Computed values

the manganese silicide Mn11Si5 (space group Pm-3m, No. 221) was studied in r2SCAN+rVV10, where its density of electronic states g(E) within roughly 0.4 eV on either side of the Fermi level equals 0.604 states/eV per atom, its spin polarization P close to the Fermi level equals -55.32 % and its max. atomic spin moment m_s equals 1.743 Bohr magnetons.
A neutral Mg interstitial (Mg_i) in Mg5In2Ga intermetallic (space group C2/m, No. 12) (32-atom cell) was studied in r2SCAN+SOC, where its density of electronic states g(E) within roughly 0.4 eV on either side of the Fermi level equals 0.326 states/eV per atom.
Within optB88-vdW, A15 SnTa3 is found to have a density of electronic states g(E) within roughly 0.4 eV on either side of the Fermi level of 1.043 states/eV per atom.
NiPdCuSn intermetallic (space group F-43m, No. 216) was studied in SCAN+rVV10, where its density of electronic states g(E) within roughly 0.4 eV on either side of the Fermi level equals 0.498 states/eV per atom.
AgRh5Co6Al4 intermetallic (space group Cm, No. 8) was studied in DFT (PBEsol), where its density of electronic states g(E) within roughly 0.4 eV on either side of the Fermi level equals 0.805 states/eV per atom, its spin polarization P close to the Fermi level equals -42.57 % and its max. atomic spin moment m_s equals 1.833 Bohr magnetons.
The neutral N interstitial (N_i) in calcium lanthanum telluride CaLa4Te5 (space group I4/m, No. 87) (30-atom cell) was studied in r2SCAN+D3(BJ)-ATM, where its density of electronic states g(E) within roughly 0.4 eV on either side of the Fermi level equals 0.492 states/eV per atom.
Within r2SCAN meta-GGA, TiRhPdCu intermetallic (space group Pmmm, No. 47) is found to have a density of electronic states g(E) within roughly 0.4 eV on either side of the Fermi level of 0.376 states/eV per atom.
Ir2Ni intermetallic (space group Pnma, No. 62) was studied in r2SCAN+SOC, where its density of electronic states g(E) within roughly 0.4 eV on either side of the Fermi level equals 1.253 states/eV per atom.
the nickel tin antimonide Ni8Sn2Sb (space group Immm, No. 71) was studied in HSE06 hybrid DFT, where its density of electronic states g(E) within roughly 0.4 eV on either side of the Fermi level equals 0.443 states/eV per atom.
Within r2SCAN meta-GGA, Ag on the Al site (AgAl) in AlTa4C3 MAX phase (25% Ag) is found to have a density of electronic states g(E) within roughly 0.4 eV on either side of the Fermi level of 0.311 states/eV per atom.
La2Ru3RhGe4 (space group P-4m2) was studied in HSE06 hybrid DFT, where its density of electronic states g(E) within roughly 0.4 eV on either side of the Fermi level equals 0.333 states/eV per atom.
S on the O site (SO) (site 3 of 3) in lithium ruthenium lead oxide LiRuPb2O6 (space group P21/c, No. 14) (1 in 24) was studied in DFT (PBEsol), where its density of electronic states g(E) within roughly 0.4 eV on either side of the Fermi level equals 0.379 states/eV per atom, its spin polarization P close to the Fermi level equals 6.61 %, its cell spin magnetic moment equals 3.546 Bohr magnetons and its max. atomic spin moment m_s equals 0.689 Bohr magnetons.